Calculated properties

Q: What does LDA give for Rh2NiAgAl12 in I4/mmm (at 6 GPa)?
A: The density of electronic states g(E) within roughly 0.4 eV on either side of the Fermi level is 0.339 states/eV per atom.

Q: What does RPBE give for spinel Co3S4?
A: The density of electronic states g(E) within roughly 0.4 eV on either side of the Fermi level is 0.682 states/eV per atom.

Task: estimate the PW91 result for LaFe4P12 in Im-3 (-1.6% uniaxial strain along [111]).
Answer: density of electronic states g(E) within roughly 0.4 eV on either side of the Fermi level 0.305 states/eV per atom

Task: estimate the PBE+D3(BJ) result for Nb2WMoSe8 in Imm2 (+1% biaxial strain in the (010) plane) (remark: doubtful).
Answer: density of electronic states g(E) within roughly 0.4 eV on either side of the Fermi level 0.394 states/eV per atom

Task: estimate the PBE+D3(BJ) result for Mo2ReS8W in P3m1 (+2.25% (0001) biaxial strain, out-of-plane dimension fixed) (remark: doubtful).
Answer: density of electronic states g(E) within roughly 0.4 eV on either side of the Fermi level 0.268 states/eV per atom and near-E_F spin polarization 17.61 %

Q: What does PBE give for TaNbN2 in P-6m2 (P-6m2 order with 62% unlike pairs)?
A: The density of electronic states g(E) within roughly 0.4 eV on either side of the Fermi level is 0.089 states/eV per atom and the E − E(P-6m2 order, 25% unlike pairs) is 0.388 meV per atom.

Q: What does LDA give for CrMnO8V2 in C2/m (-0.5% (001) biaxial strain)?
A: The density of electronic states g(E) within roughly 0.4 eV on either side of the Fermi level is 0.340 states/eV per atom, the near-E_F spin polarization is 35.05 %, the largest atomic spin magnetic moment is 3.344 Bohr magnetons, the strain energy per atom is 0.521 meV per atom and the mean in-plane normal stress in the tension-positive convention is -1.215 GPa.

Task: estimate the PBEsol result for AlBNSb in P3m1 (4 GPa).
Answer: density of electronic states g(E) within roughly 0.4 eV on either side of the Fermi level 0.170 states/eV per atom

Q: What does PBE give for Si4Ti3Zr in Cmc21 (+3% (100) biaxial strain)?
A: The density of electronic states g(E) within roughly 0.4 eV on either side of the Fermi level is 0.452 states/eV per atom, the strain energy per atom is 21.33 meV per atom and the mean in-plane normal stress in the tension-positive convention is 6.902 GPa.

Q: What does PBEsol give for cubic GaMn3 in Fm-3m (spin-unpolarized)?
A: The density of electronic states g(E) within roughly 0.4 eV on either side of the Fermi level is 1.647 states/eV per atom and the total energy relative to the ferromagnetically initialized calculation is 48.54 meV per Mn atom.

Task: estimate the PBEsol result for Hf4N7Ti3 in C2/m ([010] axis strained uniaxially by +2%).
Answer: density of electronic states g(E) within roughly 0.4 eV on either side of the Fermi level 0.377 states/eV per atom, strain energy per atom 5.214 meV per atom and applied uniaxial stress (σ > 0 for tension) 7.695 GPa

Q: What does PBE+D3(BJ) give for Mo2S8VW in Pmm2 (+3% (001) biaxial strain)?
A: The density of electronic states g(E) within roughly 0.4 eV on either side of the Fermi level is 0.249 states/eV per atom, the strain energy per atom is 12.44 meV per atom and the mean in-plane normal stress in the tension-positive convention is 3.719 GPa.